Calculated properties

## BiSF [#62], neutral native F interstitial, 24-atom supercell
r2SCAN+D3(BJ)-ATM results
net spin moment of the cell: 1 μB
largest spin moment on one atom: 0.451 μB

## IrCo8 [I4/mmm]
r2SCAN results
bulk modulus: 212 GPa

## IrPdSi2 [#11], (010) surface plane, slab thickness = 10.5 Å
HISS results
calculated band gap: 0.0 eV

## HfTi7N8 [Cmmm]
LDA results
density of states within about 0.4 eV of the Fermi level: 0.423 states/eV per atom

## Ba2PdAu3Zn4 [#115], neutral missing Au atom (5-fold site), 30-atom supercell
HSE06 results
density of states within about 0.4 eV of the Fermi level: 0.372 states/eV per atom

## RbLiZnO2 [I-4m2], Cd substituting for Li, 1 in 5
SG4 results
remark: doubtful: it includes the strain energy of another functional's geometry
substitution energy: 3.9 eV

## La3Au2 [#69]
LDA results
calculated band gap: 0.0 eV

## CeAl2Ge2 [#164], (11-20) surface plane, slab thickness = 6.4 Å
PBEsol results
density of states within about 0.2 eV of the Fermi level: 1.860 states/eV per atom
spin polarisation near the Fermi level: 77.35 %
largest spin moment on one atom: 0.906 μB

## MgY2F8 [C2/m], (001) surface, 4.3 Å film
HSE06 results
surface energy: 0.3 J/m2

## SrMnSi [#129], (100) surface plane, slab thickness = 7.9 Å
HSE06 results
remark: doubtful
work function: 2.9 eV

## Nb7S12 [#12], freestanding sheet, thickness 1 layer
LDA results
work function: 6.2 eV

## Au2Ag [#62], (100) surface plane, slab thickness = 11.6 Å
HSE06 results
calculated band gap: 0.0 eV